Calculated properties

compound, symmetry, case, method, remark, result
CsLiZrF6, #149, -, PBE0, -, theoretical maximum bandgap in the neighbourhood of the Fermi energy 9.858 eV; theoretical gap between the highest occupied and lowest unoccupied levels 9.858 eV
Fe4Pt3Ni9, Cmmm, "neutral Fe vacancy (next to 8 Ni and 4 Pt), 32-atom cell", r2SCAN+rVV10, -, electronic density of states near the Fermi level (within about 0.4 eV) 0.549 states/eV per atom; spin polarization near EF -51.94 %; net magnetic moment of the simulation cell (spin only) 38.48 μ_B; largest atomic spin magnetic moment 3.365 μ_B
IrCoCuAl, #216, "(110) facet, 8.2-Å-thick slab", DFT-r2SCAN, -, average nearest-neighbor distance 2.489 Å; slab thickness between the outermost nuclei 6.654 Å; shortest interatomic distance 2.460 Å
BaAlGe, #194, "Rb incorporated on the Ba sublattice (site 1 of 2), on 1 of 16 sublattice sites", DFT-r2SCAN, -, lattice constant a 4.348 Å; lattice parameter c 20.93 Å; avg. dopant–NN distance (12 neighbors) 3.687 Å; relative change in mean atomic volume 0.368 %
Ti4SnN2O, #187, "neutral native N interstitial, 32-atom simulation cell, with respect to the elemental phases", r2SCAN+SOC, doubtful: it includes the strain energy of another functional's geometry, formation energy E_f 1.07 eV
CdHg2Te3, #9, "(010) facet, 6.9-Å-thick slab", DFT-r2SCAN, -, γ_surf 0.22 J/m^2
Zr3TaSi2, #42, -, HISS, -, electronic density of states near the Fermi level (within about 0.4 eV) 0.330 states/eV per atom
NbAs2, #12, "Bi incorporated on the As sublattice (8-fold site), on 1 of 24 sublattice sites", rev-vdW-DF2, doubtful: it includes the strain energy of another functional's geometry, ΔE_sub 1.59 eV
CaBi, #123, "(110) facet, 7.9-Å-thick slab", DFT (LDA), -, work function 3.46 eV
InAl2B2As5, #1, -, rMGGAC, -, theoretical maximum bandgap in the neighbourhood of the Fermi energy 0.931 eV; theoretical gap between the highest occupied and lowest unoccupied levels 0.931 eV
HfPtAl, #190, "Au incorporated on the Pt sublattice (9-fold site), on 1 of 12 sublattice sites", HSEsol, -, electronic density of states near the Fermi level (within about 0.4 eV) 0.268 states/eV per atom
Ru3IrCu2Al6, #99, "neutral Al-site vacancy (site 5 of 6), simulation box of 48 atoms", DFT-r2SCAN, -, electronic density of states near the Fermi level (within about 0.4 eV) 0.435 states/eV per atom